According to hybrid DFT (HSE06), Sc<sub>3</sub>InGa<sub>2</sub>N<sub>6</sub> in C2/c (remark: doubtful: it includes the strain energy of another functional's geometry) has a relative energy E<sub>rel</sub> (reference: C2 ordering) of -6.927 meV atom⁻¹.
At the MACE-MPA-0 (machine-learned potential) level, Mg<sub>3</sub>Zn<sub>5</sub>O<sub>8</sub> in Pm shows a relative energy E<sub>rel</sub> (reference: C2 ordering) of 1.773 meV atom⁻¹.
According to vdW-DF-cx, YLuSi<sub>2</sub>O<sub>7</sub> in C2/m (remark: doubtful: it includes the strain energy of another functional's geometry) has a relative energy E<sub>rel</sub> (reference: C2 ordering) of 0.140 meV atom⁻¹.
At the DFT (PBEsol) level, Ag2In2SeTe3 in Amm2 shows a relative energy E<sub>rel</sub> (reference: C2 ordering) of 55.38 meV atom⁻¹.
At the DFT (LDA) level, Nb<sub>3</sub>AsP<sub>2</sub> in Cc shows a relative energy E<sub>rel</sub> (reference: C2 ordering) of 1.615 meV atom⁻¹.
At the DFT (LDA) level, Li<sub>2</sub>TaNbO<sub>6</sub> in C2/c shows a relative energy E<sub>rel</sub> (reference: C2 ordering) of -0.113 meV atom⁻¹.
At the DFT (PBEsol) level, SnGeTe2 in C2/m (C2/m order) shows a relative energy E<sub>rel</sub> (reference: C2 ordering) of 1.498 meV atom⁻¹.